Crystal; Symmetry; System; Method; Remark; Result
In₀.₅Ga₀.₅As(110) (clean surface); -; F atom (bonded to As of the surface) of reacted SF6 (split into F3S (with no bond to the surface), F (on In), F (on As) and F (on Ga)), at a coverage of 0.69/nm²; HSE06 ΔSCF on r2SCAN+rVV10 geometries; "its lab check passed, but had no case like this; the alloy is an ordered stand-in; other products may be lower"; core-level F 1s binding energy (from the vacuum level of the adsorbate-free surface, calibrated to one measured line) 689.24 eV
an O vacancy near the interface of amorphous HfO2 on amorphous Al2O3; -; 0.1 Å into the amorphous Al2O3 from interface 1, total charge 0, reaction: the O vacancy + H2 → 2 H on its cations; HISS + transition-state theory with a kT/h prefactor; "one path at one site in one model; the vacancy has moved by the start; more than one step, with one saddle converged; a lower spin state wasn't relaxed; not checked against measurements"; "log10 of the zero-point-corrected forward rate per second (at 125 °C) -0.5; log10 of the zero-point-corrected forward rate per second (at 400 °C) 5.2"
clean W(100); -; one impact of a neutral 25 eV He atom, normal incidence, aim line 1.18 Å off one topmost W and 1.79 Å off a second topmost W, 0 K, frame of greatest force on the projectile; RPBE on r2SCAN geometries; "not checked against measurements; one trajectory, not a mean"; potential energy (relative to the slab at rest and the projectile far away) 20.63 eV
reaction Co(tmeda)Cl2* → CoCl2* + tmeda* on Si-terminated CoSi2(111); -; tmeda: tetramethylethylenediamine; harmonic transition-state theory on RPBE//rev-vdW-DF2; -; "log10 of the forward rate constant in s⁻¹ (200 °C) 8.5; log10 of the forward rate constant in s⁻¹ (300 °C) 9.4; log10 of the forward rate constant in s⁻¹ (400 °C) 10.0; log10 of the reaction probability per collision from the gas (300 °C) -7.9"
BP:Be (F-43m, [Be] = 2.7×10²¹ cm⁻³, 6.25% of the B sublattice); -; neutral dopants in a periodic supercell, undoped r2SCAN lattice parameters, without SOC; HSE06 on r2SCAN geometries; this method missed its lab check; "optical effective mass of the holes 0.440 m_e; unscreened plasma energy 2.90 eV"
amorphous gallium-zinc oxide (5:1 Ga:Zn); -; "Ga atom (with a share of the trapped electrons; neighbours O at 1.92, 1.95 and 2.04 Å; nearest metal Ga at 2.52 Å; 1.59 Å from the defect) at an O vacancy (charge 0; the missing O was bonded to 2 Ga and 1 Zn; nearest metals Ga at 1.2 Å, Ga at 1.6 Å, Zn at 2.5 Å, Ga at 3.1 Å and Ga at 3.3 Å)"; LAK on r2SCAN geometries; "such values missed their lab check; a learned potential made the glass"; "quadrupole coupling C_Q of ⁷¹Ga -27.6 MHz; field-gradient asymmetry η 0.46"
Mo(N(CH₃)₂)4* → Mo(CH₃NCH₂)(N(CH₃)₂)3* + H* on Al-precovered Mo(110) (14.3 Al/nm²); -; A = 1.75 nm²; rev-vdW-DF2; "this method missed its lab check on clean surfaces' barriers; the barrier may be too high, as the path starts above the reactants' lowest state; it binds differently on the clean surface"; energy of the transition state less that on the clean surface, both relative to the gas 3.49 eV
wurtzite gallium nitride; -; Sr incorporated on the Ga sublattice, charge +1, spin 1, about Cs symmetry, nucleus: Sr with 5 N at 2.30 to 3.00 Å, part of the defect, 2.34 Å from the atom with the most spin; DD-PBE0 on HSE06 geometries; -; net spin on the atom (in its Voronoi cell) 0.092 electrons
TiN(100) (clean surface); -; "surface Ti atom (bonded to 5 N, and to O of the adsorbate; 0.1 Å above the adsorbate-free surface's top heavy atom; one of 2 alike) beside intact adsorbed SO2, at a coverage of 0.86/nm²"; r2SCAN+rVV10; -; "shortest bond length Ti-N 2.09 Å; longest bond length Ti-N 2.20 Å; bond length Ti-O (to the adsorbate) 2.03 Å"
hydroxyl-covered hexagonal La₂O₃(0001) bearing 10.0 OH groups per square nanometer; -; adsorbed product of the step O-Hf(NMe2)3* + H2O → O-Hf(NMe2)2(OH)* + HNMe2 (earlier: Hf(NMe2)4 binds at O-H and loses NMe2 as HNMe2), at a coverage of 0.83/nm²; r2SCAN on r2SCAN+rVV10 geometries; "one of several forms of this termination; the surface is metastable, as it has a lower form; the product may have lower forms"; shift of the vacuum level by the adsorbate (relative to the adsorbate-free surface) 0.78 eV
inward diffusion of Cl at the Si-terminated C54-TiSi2(111) surface; -; axes a < b < c, 1.5 Cl atoms/nm², from its most stable site on the surface to that 2.15 to 4.3 Å deep; rev-vdW-DF2 + harmonic transition-state theory; "not checked against measurements; the clean surface is partly reconstructed; the saddle leads to a state with a displaced host atom"; "log10 of the rate constant in s⁻¹ (200 °C) -39.9; log10 of the rate constant in s⁻¹ (300 °C) -30.8; log10 of the rate constant in s⁻¹ (400 °C) -24.4"
indium arsenide; F-43m; sheared along [11-2] on the (111) plane with hydrostatic pressure held at 8 GPa, remaining stresses relaxed, stress and strain referenced to the hydrostatically compressed crystal; DFT (r2SCAN); -; "true shear stress (at 21% shear strain) 2.30 GPa; true shear stress (at 24.5% shear strain) 2.38 GPa; true shear stress (at 26.2% shear strain) 2.39 GPa; true shear stress (at 28% shear strain) 2.38 GPa; true shear stress (at 31.5% shear strain) 2.30 GPa"